{"formula": "polar orthorhombic (Pca21) Hf0.75Zr0.25O2 with Ca on 6.25% of the cation sites and compensating vacancies on 3.12% of the O sites", "case": "zero pressure, one Hf23Zr7Ca2O62 SQS", "xc": "r²SCAN+rVV10", "mean Bader charge of Ca [e]": 1.58, "mean Bader charge of Hf [e]": 2.72, "mean Bader charge of Zr [e]": 2.68, "mean Bader charge of O [e]": -1.36}